DFT results

NiAg$_{5}$ (No. 65) by EAM (force field) -> atomic volume 16.3 Å3/atom